In$_2$TiSc in P4/mmm | r²SCAN | volume: 21 Å³ per atom
orthorhombic LaTiO3 in Pnma | r²SCAN | density: 6.27 g/cm³ | energy above competing phases: -18 meV/atom | cohesive energy: 6.95 eV/atom | states at Fermi level: 0.10 per eV per atom
Cs2NaGdP2 in Ibam | r²SCAN | formation energy: -0.9 eV per atom
B27-TiB | PBE | shear modulus: 190 GPa | Young's modulus: 437 GPa; vs measured: Young's modulus = 371 GPa
Hg$_2$As$_2$O$_3$ in I2$_1$3 | HSE06+D3 | magnetic moment: 0.0 μB per atom
Pt$_3$LuO$_4$ in Pm$\bar{3}$n, NSP calculation | r²SCAN | volume: 12 Å³ per atom
orthorhombic-II ZrO$_2$ | HSE06 | theoretical band gap: 4.4 eV; vs measured: ZrO2 (phase not stated): band gap = 5.8 eV (gate oxide)
Bi$_2$EuSrLi$_2$ in P$\bar{3}$m1 | r²SCAN | density: 6.43 g/cm³ | energy above competing phases: 13 meV/atom | cohesive energy: 2.92 eV/atom
Mn$_2$NiLi$_3$O$_6$ in C2, transition: Néel | PBE force theorem | Curie-Weiss temperature by the force theorem: -281 K
V3Sb2 in C2/m | r²SCAN | magnetic moment: 0.4 μB per atom
InCu$_2$Ca$_2$ in P4/mbm | r²SCAN | volume: 22 Å³ per atom
Nb$_4$RuN$_3$H$_2$ in P$\bar{6}$m2 | r²SCAN | density: 8.57 g/cm³ | cohesive energy: 5.99 eV/atom | states at Fermi level: 0.10 per eV per atom
FeCr$_3$Hf$_2$ in R$\bar{3}$m | PBE | density: 10.81 g/cm³ | energy above competing phases: 27 meV/atom | cohesive energy: 5.15 eV/atom | states at Fermi level: 0.90 per eV per atom
trigonal Y2RbAsS2 in P-3m1, no. 164 | HSE06 | theoretical band gap: 1.3 eV
V$_2$Mn$_3$Li$_2$Cl$_{12}$ in C2/m | PBE | density: 2.94 g/cm³ | energy above competing phases: 55 meV/atom | cohesive energy: 3.51 eV/atom
Au$_2$SrGeSe$_4$ in I222 | HSE06 | theoretical band gap: 1.1 eV